Computed values

vdW-DF2 gives Ba2LaRuO6 (R-3) (-0.8% uniaxial strain along [1-100]) (remark: doubtful: the cells may differ in a second way, such as a distortion that only some of them made, so their differences needn't come from the stated change) a theoretical band-gap energy of 0.24 eV.